Calculated properties

formula  space group  system  method  remark  result
ZrFeSb  P63mc  (11-20) surface, 4.3 Å film  PBEsol+DMFT  -  largest screened d-shell local moment in the paramagnetic phase 1.798 μB; largest instantaneous d-shell moment m_inst 2.322 μB; quasiparticle mass enhancement 1/Z 3.720
BeCd3S4  I-42m, #121  (100) slab, 11.2 Å film  DFT-HSE06  -  computed band gap E_g 1.72 eV
SrLa2P2N6  P-1, #2  neutral lanthanum vacancy (VLa), 33-atom cell  DFT-r2SCAN  -  mean outward relaxation of the nearest neighbours around the defect 0.454 angstrom; maximum host-atom displacement 1.256 angstrom
CoPdSi4  R-3m  (11-20) surface, 7.7 Å film  GAM  -  electronic density of states near the Fermi level (within about 0.2 eV) 0.417 states/eV per atom
Sr2Pt4GaAl3  P-4m2, #115  neutral aluminum vacancy (VAl) (5-fold site), 30-atom cell, from the pure elements  DFT-HSE06  doubtful: it includes the strain energy of another functional's geometry  ΔE_f 2.25 eV
CaPt3B  P4mm, #99  sulfur substituting for boron (SB), 1 in 8  DFT-r2SCAN  doubtful  energy of substitution -0.07 eV
Zr2Ti3Si4  P21/c  Ga substituting for Si (next to 1 Si, 5 Ti and 3 Zr), 1 in 16  DFT-PBEsol  -  energy of substitution 1.01 eV
Hf5Sn4  P63/mcm, #193  neutral tin on the hafnium site (SnHf) (14-fold site), 36-atom cell, Hf-rich  DFT-HSE06  doubtful: it includes the strain energy of another functional's geometry  ΔE_f 3.02 eV